Computed values

Cr2Nb2C3Si in P3m1, +1% biaxial strain parallel to (0001) by r2SCAN -> net moment 0.48 μB per atom